Compound, Space group, Case, Functional, Lowest optical phonon frequency at Γ (imaginary shown as negative) [cm⁻¹]
orthorhombic PtSi, Pnma, biaxially strained by +2% in the (001) plane, PBEsol, -30.26
AuCuSn2 intermetallic, R-3, -, PET-MAD-S 1.6 (machine-learned potential), 47.72
TiSiO4, Cmmm, "biaxially strained by +3% in the (001) plane, cell otherwise fixed", PET-MAD-S 1.6 (machine-learned potential), -41.29
α-quartz-type CO2, -, -, r²SCAN, 210.1
zirconium boride ZrB2, P6/mmm, in the AlB2 lattice, PET-OMat-S (machine-learned potential), 576.6
tin silicide SnSi7, Amm2, biaxially strained by -1% in the (001) plane, GFN1-xTB (tight binding), 43.72
strontium magnesium fluoride SrMgF4, P4/mmm, -, PET-MAD-S 1.6 (machine-learned potential), -59.14
GaBAsP, R3m, uniaxial strain ε = +0.75% along [1-100], LDA, 100.2